DFT results

BaS$_{2}$Sn, (010) thin film, thickness ≈ 12 Å, Sr substituted for the outermost Ba by DFT-PBEsol => nearest-neighbor distance averaged over all atoms 2.668 Å, height difference Δz between the highest and lowest atoms 8.995 Å, nearest-neighbour separation between a substitutional atom and the host film 2.847 Å
Rh₆LuLaB₄ in P6/mmm, neutral boron vacancy (V_B) (site 2 of 2), 36-atom cell by DFT-r2SCAN => DOS within ~0.4 eV of E$_{F}$ 0.367 states/eV per atom